DFT results

C2/m Al2O3(100) on F-43m InSb(100) by r²SCAN+rVV10 with HSE06 band edges => barrier height for holes going from the film to the substrate -4.32 eV, barrier height for electrons going from the substrate to the film 2.23 eV
face-centered cubic aluminum(111) with a CsCl-type HoMg(110) overlayer, lattice match 3 by r²SCAN+rVV10 => work of separation W_sep 2.24 J/m², minimum atom–atom distance between film and substrate 2.74 angstrom, ΔΦ (film relative to the substrate) -0.294 eV
rhombohedral Sb2TeSe2(0001) with a cubic strontium zirconate (100) overlayer by r²SCAN+rVV10 => work of separation W_sep 0.399 J/m², minimum atom–atom distance between film and substrate 3.22 angstrom
monoclinic CuNbO3(021) with a trigonal titanium diselenide (0001) overlayer by r²SCAN+rVV10 (remark: this method failed a lab check: work of separation) => work of separation W_sep 0.328 J/m²
orthorhombic silver sulfate (001) with an orthorhombic disilicon dinitride oxide (010) overlayer by r²SCAN+rVV10 => work of separation W_sep 1.94 J/m², minimum atom–atom distance between film and substrate 1.73 angstrom, interfacial dipole 0.887 eV
cubic cadmium telluride (111)B with a hexagonal molybdenum ditelluride (0001) overlayer by r²SCAN+rVV10 => work of separation W_sep 0.354 J/m², minimum atom–atom distance between film and substrate 2.86 angstrom, interfacial dipole -0.514 eV
ZrFe6Ge6 (space group P6/mmm) by r2SCAN => rigidity modulus 89 GPa, Young's modulus (Y) 222 GPa
Im-3m Na(111) on P-3m1 NiTe2(0001) by r²SCAN+rVV10 => work of separation W_sep 1.07 J/m², minimum atom–atom distance between film and substrate 3.06 angstrom, ΔΦ (film relative to the substrate) -2.03 eV
bismuth oxychloride/In2Se3-oct vdW heterojunction by r²SCAN+rVV10 with HSE06 band edges (remark: this method failed a lab check: barrier for holes) => barrier height for holes going from the bottom layer to the top layer 1.28 eV
tetragonal barium ditelluride (101)/tetragonal bismuth oxyfluoride (001) interface by r²SCAN+rVV10 with HSE06 band edges => barrier height for holes going from the film to the substrate 3.17 eV, barrier height for electrons going from the substrate to the film 0.0500 eV
palladium silicide on top of cadmium sulfide (0001) by r2SCAN => interfacial energy 1.02 J/m²
junction between InxAl1−xN (x = 0.375) and gallium nitride grown on ZnO(0001) by HSE06+SOC => computed band gap of the second layer 3.04 eV
Ir2Si on top of germanium(100) by r2SCAN => interfacial energy 0.576 J/m²
PuBr3-type dysprosium chloride (001) with a hexagonal titanium(10-10) overlayer by r²SCAN+rVV10 (remark: this method failed a lab check: work of separation) => work of separation W_sep 1.00 J/m²
P42/mnm Ti2N(111) on R-3c GaF3(10-14) by r²SCAN+rVV10 with HSE06 band edges (remark: this method failed a lab check: a barrier's change between two metals on one substrate) => n-type Schottky barrier 0.561 eV, p-type Schottky barrier 7.20 eV
cubic barium oxide (100) with a cubic zinc telluride (110) overlayer, lattice match 2 by r²SCAN+rVV10 => work of separation W_sep 0.379 J/m², minimum atom–atom distance between film and substrate 1.85 angstrom, interfacial dipole 1.28 eV